First-principles data

the (110) ordered Sn$_{0.5}$Si$_{0.5}$O$_2$ surface (C222$_1$, no. 20) (15.3 Å thick layer) was studied in LDA (remark: doubtful: it includes the strain energy of another functional's geometry), where its surface energy equals 0.65 J/m^2.

Within LDA, the (001) surface of C54 TiSi2 (Fddd) (4.3 Å film) is found to have a workfunction of 4.17 eV. In experiments on TiSi2 (Fddd), the work function is 3.95 eV.

Carbon on the nitrogen site (next to 6 Ti) in ordered Hf$_{0.25}$Ti$_{0.75}$N (P4/mmm, no. 123) (12.5% C doping) was studied in r²SCAN, where its D(E) averaged from about 0.4 eV below to about 0.4 eV above E$_F$ equals 0.371 states/eV per atom.

MgGeAs2 (I-42d) was studied in LDA, where its maximum phonon frequency at Γ (simulation cell) equals 298.9 cm⁻¹.

Within optB88-vdW, W$_2$Cr$_5$ (C2/m, no. 12) (remark: doubtful: it includes the strain energy of another functional's geometry) is found to have a formation energy per atom of 0.10 eV atom⁻¹.

Within BLYP, a neutral vacant selenium site in Cd$_3$SeTe$_2$ (P3m1, no. 156) (24-atom supercell, elemental reference states) (remark: doubtful: it includes the strain energy of another functional's geometry) is found to have a formation energy of 2.35 eV.

Within GGA-PBEsol, the (110) surface of B2 CoAl (Pm-3m) (16.1 Å film) is found to have a workfunction of 4.95 eV.

Within LDA, the (100) PtNiGe$_2$ surface (Pmn2$_1$, no. 31) (3.6 Å thick layer) is found to have a workfunction of 5.14 eV.

Within LDA, the (110) chalcopyrite AgInSe$_2$ surface (10.9 Å thick layer) is found to have a surface energy of 0.45 J/m^2.

RbO (Immm, no. 71) was studied in r²SCAN, where its CBM effective mass equals 0.68 m_e.

Within GGA-PBEsol, the (110) CsCl-type CsAu surface (Pm$\bar{3}$m, no. 221) (12.4 Å thick layer) is found to have a valence band maximum below the vacuum level of 3.84 eV. When CsAu (Pm-3m) is measured, the ionisation energy is 4 eV (photoemission threshold).

A neutral vacant cesium site in CsBr (I4/mmm, no. 139) (32-atom simulation cell, -1.5% equibiaxial strain parallel to (001)) was studied in GGA-PBE, where its total magnetic moment per cell equals 0.976 Bohr magnetons and its largest local spin magnetic moment μ$_{spin}$ equals 0.121 Bohr magnetons.

NaAgCO3 (P63/mmc) was studied in r²SCAN, where its formation energy per atom equals -1.36 eV atom⁻¹.

In$_2$S$_2$Se (Cc, no. 9) was studied in PBE+D3 (remark: doubtful), where its D(E) averaged from about 0.4 eV below to about 0.4 eV above E$_F$ equals 0.024 states/eV per atom.

Within r2SCANh, cadmium on the lithium site in antifluorite Li$_2$S (1 of 32 replaced) is found to have a calculated maximum gap around the Fermi energy of 3.252 eV, a calculated highest occupied to lowest unoccupied eigenvalue gap of 0.989 eV, a total magnetic moment per cell of 1 Bohr magnetons and a largest local spin magnetic moment μ$_{spin}$ of 0.237 Bohr magnetons.

Within HSE06@PBE, the (010) surface of Ga2AlAs3 (Cmc21) (10.4 Å film) is found to have a calculated band gap E$_g$ of 1.86 eV.